Calculated properties

compound; case; theory; remark; net growth per cycle (GPC) of N at 400 °C [atoms/nm²]; net growth per cycle (GPC) of Ti at 400 °C [atoms/nm²]
thermal ALD of TiN on N/Ti-terminated TiN(100) from Ti(N(CH3)2)3Cp, then NH3; doses: 10 Pa for 2 s then 100 Pa for 10 s, with 5 s purges; a mean-field microkinetic model on rev-vdW-DF2 (worse than guessing on published processes); "this model missed its lab check; the model lacks some of a nitride's states, so a lack of growth may be false; growth from the precursor alone may be false; the model has no sink for the precursor's carbon, so any that stays limits growth; unlimited, CVD-like growth from an endless supply of gas, with solid C favoured"; 0.30; 0.30